Simulation summary

F_i point defect near the interface of a-HfO$_2$ on a-InGaZn$_4$O$_7$, 0.4 Å into the amorphous InGaZn4O7 from interface 2, bonded to 2 Hf at charge +1, bonded to 1 Hf at charge -1 by TASK (remark: one site in one model; the glass itself may hold the carrier; includes a wider rearrangement of the stack; involves a charge at which the stack's own anions bond to each other; the defect moves or rebonds away from this site; its depth differs with its charge; the same calculation in HSE06 missed its lab check) => transition level above valence band of amorphous InGaZn4O7 (+1/-1) 0.76 eV
O_i point defect near the interface of a-Al$_2$O$_3$ on a-InGaZn$_4$O$_7$, 0.1 Å into the amorphous Al2O3 from interface 1, bonded to 2 O at charge +2, bonded to 2 Al + 3 Zn at charge -2 by HSE (remark: one site in one model; a metastable level; the defect moves or rebonds away from this site; not converged with the cell's size; this method missed its lab check) => transition level above valence band of amorphous InGaZn4O7 (0/-1) 1.46 eV, transition level below conduction band of amorphous InGaZn4O7 (0/-1) 1.01 eV, transition level above valence band of amorphous Al2O3 (0/-1) 1.32 eV, transition level below conduction band of amorphous Al2O3 (0/-1) 4.12 eV